[r2SCAN] Y2Ag3AuAl4 (space group P-4m2): Y 4d PDOS per atom integrated over occupied states = 2.1, occupied Y 4d band center relative to the Fermi level = -1.99 eV, Ag 4d PDOS per atom integrated over occupied states = 9.7, occupied Ag 4d band center relative to the Fermi level = -5.80 eV, Au 5d PDOS per atom integrated over occupied states = 9.6, occupied Au 5d band center relative to the Fermi level = -5.37 eV
[r2SCAN] tetragonal Zr2AgIn (space group I4/mmm, #139): Zr 4d PDOS per atom integrated over occupied states = 3.1, occupied Zr 4d band center relative to the Fermi level = -1.65 eV, Ag 4d PDOS per atom integrated over occupied states = 9.7, occupied Ag 4d band center relative to the Fermi level = -5.10 eV, In 5s PDOS per atom integrated over occupied states = 1.2, occupied In 5s band center relative to the Fermi level = -6.08 eV
[r2SCAN] PtRhF6 (space group C2): Pt 5d PDOS per atom integrated over occupied states = 7.8, Pt 5d-band center vs. VBM (occupied states) = -3.16 eV, Rh 4d PDOS per atom integrated over occupied states = 7.0, Rh 4d-band center vs. VBM (occupied states) = -2.44 eV, F 2p PDOS per atom integrated over occupied states = 5.5, F 2p-band center vs. VBM (occupied states) = -5.21 eV
[r2SCAN+U] monoclinic Ni2GeF8 (space group C2/m, #12): Ni 3d PDOS per atom integrated over occupied states = 8.1, Ni 3d-band center vs. VBM (occupied states) = -1.54 eV, Ge 4s PDOS per atom integrated over occupied states = 0.5, Ge 4s-band center vs. VBM (occupied states) = -8.03 eV, Ge 4p PDOS per atom integrated over occupied states = 0.7, Ge 4p-band center vs. VBM (occupied states) = -5.12 eV